DFT results

| Crystal | Symmetry | Method | Spectral width of the hyperbolic regime [eV] | Average interband dielectric loss factor ε″ over the 800–2500 nm band |
|---|---|---|---|---|
| Zn<sub>3</sub>Cu<sub>2</sub>Zr | P6/mmm | r2SCAN | 0.00 | 44 |
| La<sub>4</sub>SBr<sub>5</sub> | C2/m | r2SCAN+rVV10 | 0.14 | 14 |
| ZnRh<sub>3</sub>Sr<sub>3</sub> | Cmcm | r2SCAN | 0.00 | 28 |
| Mo<sub>6</sub>BaTe<sub>6</sub> | P-6 | r2SCAN+rVV10 | 0.30 | 2.6 |
| Ga<sub>5</sub>In<sub>2</sub>Mg<sub>4</sub> | P2/m | r2SCAN | 0.00 | 88 |
| Zr<sub>2</sub>Mg | R-3m | r2SCAN | 0.14 | 42 |
| Pt<sub>3</sub>Pd<sub>3</sub>B<sub>2</sub> | Cmcm | r2SCAN | 0.00 | 37 |
| AgZr3S6 | R-3 | r2SCAN | 0.34 | 0.81 |
| ZnAuAg<sub>2</sub>Ba | Imm2 | r2SCAN | 0.00 | 29 |
| Sn<sub>3</sub>InRh<sub>4</sub>Ca<sub>2</sub> | P-4m2 | r2SCAN | 0.00 | 41 |
| IrCoYSi<sub>2</sub> | I-4m2 | r2SCAN | 0.00 | 29 |
| V<sub>3</sub>GeC | Cmcm | r2SCAN | 0.00 | 44 |
| BiPd<sub>2</sub>Sr | R-3m | r2SCAN+rVV10 | 0.29 | 17 |
| Pd<sub>2</sub>Sc<sub>2</sub>La | I4/mmm | r2SCAN | 0.00 | 38 |
| Ga<sub>2</sub>Cu<sub>2</sub>Sr | I4/mmm | r2SCAN | 0.00 | 32 |
| Cu<sub>2</sub>At<sub>3</sub> | Imm2 | r2SCAN+rVV10 | 0.00 | 4.7 |
| YAu2Ga | P63/mmc | r2SCAN | 0.00 | 37 |
| Al<sub>7</sub>Sr<sub>2</sub> | P-3m1 | r2SCAN | 0.00 | 51 |
| Zn<sub>3</sub>Rh<sub>2</sub>Ba | Cmcm | r2SCAN | 0.00 | 41 |
| Y<sub>3</sub>CS<sub>2</sub> | C2/m | r2SCAN | 0.00 | 1.1 |
| IrTiY | P4/nmm | r2SCAN | 0.00 | 20 |
| Ni<sub>2</sub>Mn<sub>3</sub> | P4/mmm | r2SCAN | 0.00 | 37 |
| SrFe2Rh3 | P6/mmm | r2SCAN | 0.00 | 43 |
| Ca2Rh3CuAs4 | P-4m2 | r2SCAN | 0.00 | 32 |
| RuNb<sub>5</sub>Ta<sub>2</sub> | Pbam | r2SCAN | 0.00 | 43 |
| NiCoNbB<sub>2</sub> | I-4m2 | r2SCAN | 0.00 | 35 |
| AlNb<sub>2</sub>Zr | P4/mmm | r2SCAN | 0.00 | 43 |
| InMg<sub>2</sub>Ca<sub>8</sub> | Imm2 | r2SCAN | 0.00 | 34 |
| AuNb<sub>2</sub>Ta | Cmmm | r2SCAN | 0.00 | 53 |
| Y2Rh3IrGa4 | P-4m2 | r2SCAN | 0.00 | 38 |
| RuMnHf<sub>2</sub> | P4/mmm | r2SCAN | 0.00 | 45 |
| Al<sub>3</sub>Au<sub>3</sub>Ca | P2<sub>1</sub>/m | r2SCAN | 0.00 | 56 |